DFT results

1. ScAgIn2 [No. 225]: rSCAN average volume per atom 21.2 Å³/atom
2. KSrRhF6 [P312], +0.5% biaxial strain in the (11-20) plane: SevenNet-l3i5 (machine-learned potential) average volume per atom 17.3 Å³/atom
3. ZrTiAs2 [R-3m]: DFT-LDA E_form -1.05 eV/atom
4. TaHf4VC3 [No. 156]: GGA-PBEsol (remark: without LO-TO splitting) highest Γ-point phonon frequency 616 1/cm